Computed values

- TiIrAu (C2/m), (100) surface, 4.4 Å film: DFT (PBEsol) (remark: doubtful) D(E) averaged from about 0.2 eV below to about 0.2 eV above EF 0.729 states/eV per atom
- ScAgSe2 (P212121), (100) surface, 9.9 Å film: hybrid DFT (HSE06) CBM depth below vacuum 3.95 eV
- IrTiSi (Pnma, orthorhombic): DFT (r2SCAN) lattice parameter a 6.258 Å, b 3.851 Å, c-axis lattice parameter 7.199 Å, density 10.27 g/cm³, ⟨dNN⟩ 2.481 Å, average distance from Si to its 9 nearest neighbors 2.566 Å
- dipalladium silicide (P4/nmm, tetragonal), (100)-oriented surface, t_film = 9.3 Å: r2SCAN+rVV10 D(E) averaged from about 0.2 eV below to about 0.2 eV above EF 0.266 states/eV per atom
- In₅P₂Sb₃ (Immm, orthorhombic), (010)-oriented surface, t_film = 5.8 Å: DFT-LDA vacuum work function 4.98 eV
- Y₂GeSb (Cmcm, orthorhombic), (001)-oriented surface, t_film = 4.1 Å: SG4 (remark: doubtful: it includes the strain energy of another functional's geometry) E_surf 1.09 J m⁻²
- MoW₂S₄Se₂ (P-6m2, hexagonal), Bi(Mo) defect, site fraction 1/4: r2SCAN+D3(BJ) lattice parameter a 3.235 Å, c-axis lattice parameter 19.72 Å, mean distance between the dopant and its 6 nearest neighbours 2.768 Å, change in average atomic volume 2.747 %
- chalcopyrite copper aluminum selenide (I-42d, tetragonal), Mn(Al) defect, site fraction 1/8: DFT (r2SCAN) total spin moment ms of the cell 4.005 μB, largest single-site spin moment (m_max) 4.244 μB
- PtY₂Te (R3m, rhombohedral): DFT (PBEsol) Debye temperature from elastic wave velocities 230.1 K
- zinc metasilicate (Ibam, orthorhombic): hybrid DFT (HSE06) calculated largest energy gap near the Fermi level 5.381 eV, calculated E_gap (HOMO-LUMO) 5.381 eV
- AuAg₅Ge₂ (Amm2, orthorhombic): DFT (r2SCAN) D(E) averaged from about 0.4 eV below to about 0.4 eV above EF 0.277 states/eV per atom
- Ca₈As₅P (I-4, tetragonal), Si(As) defect (site 1 of 2), site fraction 1/10: PET-MAD-S 1.6 (machine-learned potential) substitutional energy 2.25 eV
- AlNb₆HfC₄ (P-6m2, hexagonal), neutral V(Nb) defect (site 3 of 3), 48-atom cell, μi = μi(pure element): hybrid DFT (HSE06) (remark: doubtful: it includes the strain energy of another functional's geometry) E_form 5.92 eV
- Ni4Cu3 (I4/mmm): r2SCAN+rVV10 total magnetic moment per atom 0.36 μB per atom
- stannite CdCu₂SiTe₄ (I-42m, tetragonal), Co(Cu) defect, site fraction 1/8: hybrid DFT (HSE06) calculated E_gap (HOMO-LUMO) 0.603 eV, total spin moment ms of the cell 2 μB, largest single-site spin moment (m_max) 1.903 μB
- IrLu₆Te₂ (P-62m, hexagonal): MACE-MPA-0 (machine-learned potential) (remark: doubtful: the cell is unstable against strain in DFT) C44 40.87 GPa, Hill-averaged Poisson ratio 0.340, aggregate compressional wave velocity VP 3.233 km s⁻¹, transverse wave speed cT in a polycrystalline solid 1.590 km s⁻¹, Debye temperature from elastic wave velocities 180.3 K
- SrH₄O₂Cl₂ (C2/c, monoclinic), S(Cl) defect, site fraction 1/8: DFT (r2SCAN) total spin moment ms of the cell 1 μB, largest single-site spin moment (m_max) 0.518 μB
- Sn₂Co₃Se₂ (R-3m, rhombohedral), Ga(Sn) defect (8-fold site), site fraction 1/8: PBEsol+DMFT largest screened d-shell local moment in the paramagnetic phase 0.368 μB, max. instantaneous d moment 1.414 μB
- Sc5HfZn6 (Cmmm), (010) surface, 20.9 Å film: DFT (r2SCAN) D(E) averaged from about 0.2 eV below to about 0.2 eV above EF 0.939 states/eV per atom
- V₄K₃CsN₈ (P-4m2, tetragonal): DFT (r2SCAN) (remark: doubtful: the cell and its end members may not have kept one structure) ΔH_mix relative to CsVN₂ (Fd-3m) and KVN₂ (Fd-3m) -1.977 meV/atom
- Cu₁₆Ta₄Cd₃Mg (P-43m, cubic): DFT (r2SCAN) density 10.65 g/cm³, ⟨dNN⟩ 2.560 Å, lattice parameter a 6.895 Å, average distance from Mg to its 16 nearest neighbors 2.873 Å, average distance from Cd to its 16 nearest neighbors 2.897 Å
- Ni₁₀Pd₄CoFe (C2/m, monoclinic): DFT (PBEsol) B0 212 GPa
- Zn₃Ni₇ (C2/m, monoclinic), (010)-oriented surface, t_film = 3.6 Å: hybrid DFT (HSE06) (remark: doubtful: it includes the strain energy of another functional's geometry) E_surf 1.42 J m⁻²
- Y₂SbTe (R-3m, rhombohedral): DFT (PBEsol) (remark: without LO-TO splitting) highest-frequency Γ mode without LO–TO splitting 183 cm^-1